DFT results

[GGA-PBEsol] L12 VPd3, +1% biaxial strain in the (001) plane, other dimensions held (remark: doubtful): ⟨v_F⟩ = 2.084 10⁵ m/s
[r2SCAN meta-GGA] TaW2Cu [Fm-3m, no. 225] (remark: doubtful): ⟨v_F⟩ = 2.292 10⁵ m/s
[HSE06 hybrid DFT] NiCuIn2 [P-6m2, no. 187] (remark: doubtful): ⟨v_F⟩ = 7.564 10⁵ m/s
[r2SCAN meta-GGA] VPt3 [Pm-3m, no. 221], +2% biaxial strain in the (001) plane (remark: doubtful): ⟨v_F⟩ = 2.880 10⁵ m/s
[HSEsol] L10 AuCu [P4/mmm, no. 123], +1.6% uniaxial strain along [110], other dimensions held (remark: doubtful): ⟨v_F⟩ = 10.99 10⁵ m/s
[AM05] Ni3Ga [I4/mmm], +0.75% uniaxial strain along [110]: ⟨v_F⟩ = 1.843 10⁵ m/s
[OFR2] BaSrIrMg [R3m, no. 160], -2.4% biaxial strain in the (0001) plane (remark: doubtful): ⟨v_F⟩ = 3.145 10⁵ m/s
[r2SCAN meta-GGA] ScWB2 [Amm2, no. 38] (remark: doubtful): ⟨v_F⟩ = 5.078 10⁵ m/s
[r2SCAN meta-GGA] Ba2ZnSn [Imm2, no. 44]: ⟨v_F⟩ = 2.927 10⁵ m/s
[TM] L12-ordered Au3Cu: ⟨v_F⟩ = 8.476 10⁵ m/s
[GGA-PBEsol] CoNiIn2 [P3m1, no. 156], on the lattice of AgNiIn2 (remark: doubtful): ⟨v_F⟩ = 1.885 10⁵ m/s
[revTPSS] NbWMo2 [Fm-3m, no. 225], on the lattice of NbWCr2 (remark: doubtful): ⟨v_F⟩ = 7.414 10⁵ m/s